crystal & symmetry & theory & result \\
\hline
KNaPdTe2 & Imm2 & r2SCAN meta-GGA & volume 30.4 Å³/atom \\
LiBa$_2$B$_5$O$_{10}$ & P2$_1$/m & r2SCAN meta-GGA & density 3.93 g/cm³; energy above competing phases -21 meV/atom; cohesive energy 6.46 eV/atom \\